Computed values

At the DFT (PBE) level, a neutral Ru-on-Ni antisite defect in RuNiGe$_4$ in R$\bar{3}$m (24 atoms per supercell) shows a mean outward shift of the defect site's first shell of neighbours of 0.044 Å and a largest shift of a host atom of 0.047 Å. At the DFT (PBEsol) level, a neutral Hf-site vacancy in HfZrN$_2$ in P$\bar{6}$m2 (36 atoms per supercell) shows a mean outward shift of the defect site's first shell of neighbours of 0.108 Å and a largest shift of a host atom of 0.112 Å. At the PBE+D3(BJ) level, a neutral W-on-Nb antisite defect (site 1 of 2) in Nb$_2$W$_2$SSe$_7$ in P3m1 (48 atoms per supercell) shows a mean outward shift of the defect site's first shell of neighbours of -0.040 Å and a largest shift of a host atom of 0.073 Å. At the r2SCAN meta-GGA level, a neutral Cd-on-Zn antisite defect in Cd$_3$ZnTe$_4$ in P$\bar{4}$3m (32 atoms per supercell) shows a mean outward shift of the defect site's first shell of neighbours of 0.156 Å and a largest shift of a host atom of 0.156 Å. At the DFT (PBE) level, a neutral single vacancy (site 2 of 4) in Si in C2/m (48 atoms per supercell) shows a mean outward shift of the defect site's first shell of neighbours of -0.020 Å and a largest shift of a host atom of 0.277 Å. At the r2SCAN meta-GGA level, a neutral O vacancy (next to 2 Nb) in Ba3MgNb2O9 in P-3m1 (30-atom cell) shows a mean outward shift of the defect site's first shell of neighbours of 0.054 Å and a largest shift of a host atom of 0.070 Å. According to DFT (PBE), a neutral Se-on-Te antisite defect in Cd$_2$SeTe in P3m1 (36 atoms per supercell) has a mean outward shift of the defect site's first shell of neighbours of -0.131 Å and a largest shift of a host atom of 0.134 Å. At the PBE+D3(BJ) level, a neutral W-on-Mo antisite defect in WMoS$_4$ in R3m (24 atoms per supercell) shows a mean outward shift of the defect site's first shell of neighbours of 0.002 Å and a largest shift of a host atom of 0.005 Å. At the DFT (PBE) level, a neutral Zr-site vacancy (4-fold site) in HfZr$_2$TiO$_8$ in I$\bar{4}$ (24 atoms per supercell) shows a mean outward shift of the defect site's first shell of neighbours of 0.549 Å and a largest shift of a host atom of 1.278 Å. According to DFT (PBE), a neutral In-site vacancy in InAlO$_3$ in R3m (35 atoms per supercell) has a mean outward shift of the defect site's first shell of neighbours of 0.244 Å and a largest shift of a host atom of 0.302 Å. At the DFT (PBEsol) level, a neutral Zn-site vacancy (site 2 of 3) in MgZn$_3$O$_4$ in Pm (32 atoms per supercell) shows a mean outward shift of the defect site's first shell of neighbours of 0.194 Å and a largest shift of a host atom of 0.216 Å. At the DFT (PBEsol) level, a neutral O-site vacancy (site 2 of 4) in BaSrTi$_2$O$_6$ in P4mm (30 atoms per supercell) shows a mean outward shift of the defect site's first shell of neighbours of 0.100 Å and a largest shift of a host atom of 0.174 Å. At the rev-vdW-DF2 level, a neutral Se-on-Mo antisite defect (next to 3 Se and 3 Te) in Mo$_2$SeTe$_3$ in P3m1 (24 atoms per supercell) shows a mean outward shift of the defect site's first shell of neighbours of 0.177 Å and a largest shift of a host atom of 0.251 Å. According to PBE+D3(BJ), a neutral In-site vacancy (next to 1 Ga and 3 Te) in In$_2$Ga$_2$Se$_3$Te in P3m1 (32 atoms per supercell) has a mean outward shift of the defect site's first shell of neighbours of -0.259 Å and a largest shift of a host atom of 1.937 Å. According to DFT (PBEsol), a neutral P-on-As antisite defect (site 2 of 3) in In$_2$Al$_3$P$_2$As$_3$ in R3m (30 atoms per supercell) has a mean outward shift of the defect site's first shell of neighbours of -0.062 Å and a largest shift of a host atom of 0.063 Å. According to DFT (PBEsol), a neutral S vacancy (site 4 of 7) in ZnS in Cm (42-atom cell) has a mean outward shift of the defect site's first shell of neighbours of -0.311 Å and a largest shift of a host atom of 0.585 Å. According to DFT (PBE), a neutral Cu-on-Se antisite (site 1 of 3) in La3CuGeSe7 in P63 (24-atom cell) has a mean outward shift of the defect site's first shell of neighbours of -0.492 Å and a largest shift of a host atom of 0.492 Å. At the DFT (PBEsol) level, a neutral P-site vacancy (site 2 of 2) in Al$_6$P$_2$AsSb$_3$ in Pmm2 (48 atoms per supercell) shows a mean outward shift of the defect site's first shell of neighbours of -0.225 Å and a largest shift of a host atom of 0.382 Å. At the DFT (PBE) level, a neutral vanadium-on-Nb antisite defect in VNbC$_2$ in R$\bar{3}$m (28 atoms per supercell) shows a mean outward shift of the defect site's first shell of neighbours of -0.046 Å and a largest shift of a host atom of 0.065 Å. At the DFT (PBEsol) level, a neutral Pd vacancy in β-MgPd3 in Pm-3m (32-atom cell) shows a mean outward shift of the defect site's first shell of neighbours of -0.037 Å and a largest shift of a host atom of 0.061 Å. At the PBE+D3(BJ) level, a neutral Se-site vacancy (site 4 of 4) in WMo$_3$S$_4$Se$_4$ in Cm (24 atoms per supercell) shows a mean outward shift of the defect site's first shell of neighbours of -0.045 Å and a largest shift of a host atom of 0.063 Å. According to DFT (PBEsol), a neutral N-site vacancy in ScInN$_2$ in R$\bar{3}$m (28 atoms per supercell) has a mean outward shift of the defect site's first shell of neighbours of 0.023 Å and a largest shift of a host atom of 0.124 Å. At the DFT (PBE) level, a neutral Si-on-Ge antisite defect (6-fold site) in Ge$_4$SnSiN$_8$ in R3m (28 atoms per supercell) shows a mean outward shift of the defect site's first shell of neighbours of -0.067 Å and a largest shift of a host atom of 0.072 Å. At the DFT (PBEsol) level, a neutral Sn-site vacancy (site 1 of 2) in Sn$_3$N$_4$ in P31c (28 atoms per supercell) shows a mean outward shift of the defect site's first shell of neighbours of 0.099 Å and a largest shift of a host atom of 0.541 Å. At the DFT (PBE) level, a neutral N-site vacancy (next to 6 Sc) in Sc$_5$InN$_6$ in C2/m (24 atoms per supercell) shows a mean outward shift of the defect site's first shell of neighbours of 0.071 Å and a largest shift of a host atom of 0.078 Å. According to DFT (PBEsol), a neutral Al-site vacancy in GaAlN$_2$ in P3m1 (36 atoms per supercell) has a mean outward shift of the defect site's first shell of neighbours of 0.226 Å and a largest shift of a host atom of 0.244 Å. According to DFT (PBEsol), a neutral Zr vacancy (site 1 of 2) in HfZr3O8 in P-4m2 (48-atom cell) has a mean outward shift of the defect site's first shell of neighbours of 0.076 Å and a largest shift of a host atom of 0.182 Å. At the DFT-LDA level, a neutral K-site vacancy in KLaTi$_2$O$_6$ in P4/mmm (40 atoms per supercell) shows a mean outward shift of the defect site's first shell of neighbours of 0.035 Å and a largest shift of a host atom of 0.041 Å. According to r2SCAN meta-GGA, a neutral Ga-site vacancy (site 2 of 2) in YGa$_4$AlN$_6$ in Cm (36 atoms per supercell) has a mean outward shift of the defect site's first shell of neighbours of 0.099 Å and a largest shift of a host atom of 0.197 Å. At the DFT (PBEsol) level, a neutral In-site vacancy in Cu$_2$InAlSe$_4$ in I$\bar{4}$ (32 atoms per supercell) shows a mean outward shift of the defect site's first shell of neighbours of -0.217 Å and a largest shift of a host atom of 0.221 Å. According to PBE+D3(BJ), a neutral S-on-Se antisite in In2SeS in R3m (28-atom cell) has a mean outward shift of the defect site's first shell of neighbours of -0.033 Å and a largest shift of a host atom of 0.039 Å. According to r2SCAN meta-GGA, a neutral S-on-Sn antisite defect in ZrSnS$_4$ in Pc (24 atoms per supercell) has a mean outward shift of the defect site's first shell of neighbours of 0.012 Å and a largest shift of a host atom of 0.322 Å.